DFT results

formula, symmetry, system, functional, ΔM_tot per vacancy [μB]
B2 PdAl, Pm-3m, neutral V_Pd, DFT (PBEsol), 0.00
Ti6CN2, P42/mnm, neutral N vacancy, r2SCAN meta-GGA, 0.00
monoclinic Hf5TaC6, C2/m, neutral V_C, r2SCAN meta-GGA, 0.00
tetragonal V2SiO5, I41/amd, neutral v_O, r2SCAN meta-GGA, 0.00
trigonal Sr2Ag6In, P-3m1, neutral V_Sr, r2SCAN meta-GGA, 0.00
cubic PbSn3Te4, Pm-3m, neutral V_Te, r2SCAN+rVV10, 0.00
stannite copper cadmium germanium sulfide, -, neutral V_Cu, r2SCAN meta-GGA, 0.00
Cu2CdGeSeS3, Cm, neutral S vacancy, r2SCAN meta-GGA, 0.00
hexagonal MgTa2N3, P63/mcm, neutral V_N, r2SCAN meta-GGA, 0.98
maricite-type AgMnVO4, -, neutral v_Mn, r2SCAN+U, 3
tetragonal AgCd2AlTe4, I-42m, neutral V_Te, r2SCAN+rVV10, 0.00
orthorhombic Rb2NiAs2, Cmcm, neutral V_Ni, r2SCAN meta-GGA, 0.00